First-principles data

At the MACE-MPA-0 (machine-learned potential) level, cubic PdIn in Pm-3m, No. 221 shows a longitudinal speed of sound in a polycrystal of 3.636 km/s, a transverse speed of sound in a polycrystal of 1.516 km/s and an elastic Debye temperature of 195.5 K.
At the HSE06+BSE level, rhombohedral gallium nitride (GaN) in R3m, No. 160 shows a refractive index at 589 nm with excitons of 2.461. In the lab, GaN (wurtzite, P63mc) shows a refractive index of 2.3 (300 K).
At the HSE06 level, cubic MoPt3 in Pm-3m, No. 221 (-1.5% biaxial strain in the (001) plane) (remark: doubtful) shows a volume of 15 Å³ per atom.
At the optB86b-vdW level, monoclinic CuHgF5 in C2/m, No. 12 shows a density of states within about 0.2 eV of the Fermi level of 0.262 states/eV per atom, a spin polarisation near the Fermi level of 27.79 % and a largest spin moment on one atom of 0.596 μB.
At the PBEsol level, cubic Pb2AlNbO6 in Fm-3m, No. 225 (+1.2% uniaxial strain along [110]) shows an electron effective mass of 0.55 electron masses.
At the EAM (force field) level, hexagonal Ti4Al3 in P6/mmm, No. 191 (remark: doubtful: it relaxed to a cell whose proportions differ from the given one's by over 8%) shows a shear modulus (Hill average) of 43.84 GPa, a Young's modulus (Hill average) of 117.5 GPa, an elastic constant C11 of 189.2 GPa, an elastic constant C12 of 86.63 GPa, an elastic constant C13 of 83.01 GPa and an elastic constant C33 of 220.0 GPa.
According to HSEsol, Cu2ZnSi2 in C2/m (+2% biaxial strain in the (001) plane) has a volume of 15 Å³ per atom.
At the r2SCAN level, hexagonal BaSrRu2O6 in P6_3/mmc, No. 194 (at 4 GPa) shows a volume of 13 Å³ per atom.
According to HSE06+D3, monoclinic CCl3F3Si in C2/m, No. 12 (+2.4% uniaxial strain along [100], other dimensions held) has a calculated smallest direct gap of 7.945 eV.
According to MACE-MPA-0 (machine-learned potential), orthorhombic MnFeGe in Pmmn, No. 59 (at 2 GPa) has a volume of 13 Å³ per atom.
At the r2SCAN+D3(BJ) level, rhombohedral Sb2In2Se3Te3 in R3m, No. 160 shows a formation energy of -0.4 eV per atom.
According to HSE06, triclinic Pd2TeSeS2 in P1, No. 1 has a calculated band gap of 1.2 eV.